* SrPb2(BO3)2 [P-3, no. 147]: DFT-HSE06 calculated band gap energy E_g of the free-standing monolayer 5.03 eV